zinc-blende AlAs in F-43m, C on Al's site, charge +1, no free-carrier scattering, 1e20 defects/cm³; HSE06 (partly with r2SCAN force constants) + T-matrix and Boltzmann transport (remark: the same calculation in r2SCAN missed its lab check on dopants that give free carriers; the defect's scattering is probably a little low); lattice thermal conductivity κ$_L$ at 200 K: 70.3 W/m-K; lattice thermal conductivity κ$_L$ at 400 K: 37.9 W/m-K; lattice thermal conductivity κ$_L$ at 600 K: 26.5 W/m-K
MgO in Fm-3m, interstitial Zn, charge +2, no free-carrier scattering, 1e20 defects/cm³; HSE06 (partly with r2SCAN force constants) + T-matrix and Boltzmann transport (remark: the same calculation in r2SCAN missed its lab check on dopants that give free carriers; the defect's scattering is probably a little low); lattice thermal conductivity κ$_L$ at 200 K: 41.5 W/m-K; lattice thermal conductivity κ$_L$ at 400 K: 25.4 W/m-K; lattice thermal conductivity κ$_L$ at 600 K: 18.0 W/m-K
β-Ga2O3 in C2/m, W on Ga's site, octahedral Ga site, charge +3, no free-carrier scattering, 1e20 defects/cm³, averaged over directions; HSE06 (partly with r2SCAN force constants) + T-matrix and Boltzmann transport (remark: the same calculation in r2SCAN missed its lab check on dopants that give free carriers; the defect's scattering is probably a little low; the change in the bonds probably reaches beyond the atoms calculated); lattice thermal conductivity κ$_L$ at 200 K: 13.0 W/m-K; lattice thermal conductivity κ$_L$ at 400 K: 7.70 W/m-K; lattice thermal conductivity κ$_L$ at 600 K: 5.66 W/m-K
monoclinic zirconium oxide, substitutional B on the Zr site, charge state -1, off-site B (interstitial–vacancy-like), free-carrier scattering neglected, defect concentration 1×10²⁰ cm⁻³, directionally averaged; PBEsol (partly with r2SCAN force constants) + T-matrix and Boltzmann transport (remark: the same calculation in r2SCAN missed its lab check on dopants that give free carriers; the defect's scattering is probably a little low; the host's anharmonic force constants fit less well than usual); lattice thermal conductivity κ$_L$ at 200 K: 11.8 W/m-K; lattice thermal conductivity κ$_L$ at 400 K: 6.62 W/m-K; lattice thermal conductivity κ$_L$ at 600 K: 4.83 W/m-K
c-boron nitride, substitutional O on the N site, +1 charge state, 1 × 10²⁰ defects per cm³, excluding phonon scattering by free carriers; r2SCAN + T-matrix and Boltzmann transport (remark: this method missed its lab check on dopants that give free carriers; the defect's scattering is probably a little low); lattice thermal conductivity κ$_L$ at 200 K: 1320 W/m-K; lattice thermal conductivity κ$_L$ at 400 K: 474 W/m-K; lattice thermal conductivity κ$_L$ at 600 K: 346 W/m-K
germanium, In at a substitutional site, -1 charge state, 1 × 10²⁰ defects per cm³, excluding phonon scattering by free carriers; HSE06 (partly with r2SCAN force constants) + T-matrix and Boltzmann transport (remark: the same calculation in r2SCAN missed its lab check on dopants that give free carriers); lattice thermal conductivity κ$_L$ at 200 K: 69.9 W/m-K; lattice thermal conductivity κ$_L$ at 400 K: 36.5 W/m-K; lattice thermal conductivity κ$_L$ at 600 K: 24.8 W/m-K
IGZO in R3m, no. 160, V_O, orientational average, 1×10²⁰ cm⁻³ neutral defects on Ga1In3-coordinated oxygen sites of the ordered structure; HSE06 (partly with r2SCAN force constants) + T-matrix and Boltzmann transport (remark: the same calculation in r2SCAN missed its lab check; the real, disordered material conducts heat much less well; a lower structure may have been missed; this charge state may not be the stable one); lattice thermal conductivity κ$_L$ at 200 K: 28.5 W/m-K; lattice thermal conductivity κ$_L$ at 400 K: 13.8 W/m-K; lattice thermal conductivity κ$_L$ at 600 K: 9.24 W/m-K
beta-carborundum, substitutional Fe on the C site, charge state +1, 1 unpaired electron, off-center Fe, resembling a vacancy-interstitial pair, phonon-carrier scattering neglected, defect concentration 1×10²⁰ cm⁻³; PBEsol (partly with r2SCAN force constants) + T-matrix and Boltzmann transport (remark: the same calculation in r2SCAN missed its lab check on dopants that give free carriers; the defect's scattering is probably a little low; leaves out scattering by the defect's spin or reorientation; may not be converged in the phonon mesh; from a small supercell, whose images affect the defect strongly; rough, as it relaxed to another structure than r2SCAN's; that move may be an artifact of one k-point; sensitive to a small gap between the defect's levels); lattice thermal conductivity κ$_L$ at 200 K: 206 W/m-K; lattice thermal conductivity κ$_L$ at 400 K: 122 W/m-K; lattice thermal conductivity κ$_L$ at 600 K: 90.9 W/m-K
gallium mononitride, Mg in an interstitial position, charge state +2, free-carrier scattering neglected, defect concentration 1 × 10²⁰ cm⁻³, directionally averaged; PBEsol (partly with r2SCAN force constants) + T-matrix and Boltzmann transport (remark: the same calculation in r2SCAN missed its lab check on dopants that give free carriers; the defect's scattering is probably a little low); lattice thermal conductivity κ$_L$ at 200 K: 184 W/m-K; lattice thermal conductivity κ$_L$ at 400 K: 86.2 W/m-K; lattice thermal conductivity κ$_L$ at 600 K: 59.0 W/m-K
C in Fd-3m, Hf on C's site, neutral, 1e20 defects/cm³; r2SCAN + T-matrix and Boltzmann transport (remark: this method missed its lab check); lattice thermal conductivity κ$_L$ at 200 K: 366 W/m-K; lattice thermal conductivity κ$_L$ at 400 K: 335 W/m-K; lattice thermal conductivity κ$_L$ at 600 K: 323 W/m-K
gallium monophosphide, substitutional H on the P site, off-centre H configuration, q = +2, n$_{def}$ = 1 × 10^20 cm^-3, phonon–electron scattering omitted; HSE06 (partly with r2SCAN force constants) + T-matrix and Boltzmann transport (remark: the same calculation in r2SCAN missed its lab check on dopants that give free carriers; the defect's scattering is probably a little low; rough, as an atom is too loosely held to be harmonic); lattice thermal conductivity κ$_L$ at 200 K: 34.3 W/m-K; lattice thermal conductivity κ$_L$ at 400 K: 20.5 W/m-K; lattice thermal conductivity κ$_L$ at 600 K: 15.2 W/m-K
zinc-blende boron monophosphide, Al in an interstitial position, +3 charge state, 1 × 10²⁰ defects per cm³, excluding phonon scattering by free carriers; HSE06 (partly with r2SCAN force constants) + T-matrix and Boltzmann transport (remark: the same calculation in r2SCAN missed its lab check on dopants that give free carriers; from a small supercell, whose images affect the defect strongly); lattice thermal conductivity κ$_L$ at 200 K: 437 W/m-K; lattice thermal conductivity κ$_L$ at 400 K: 194 W/m-K; lattice thermal conductivity κ$_L$ at 600 K: 135 W/m-K